Computed values

crystal & space group & theory & calculated band gap [eV] \\
\hline
Ga3IrSe3 & Cm & HSE06 & 1.94 \\
Li2MoO4 & Fd-3m & G0W0 with spin-orbit coupling & 6.63 \\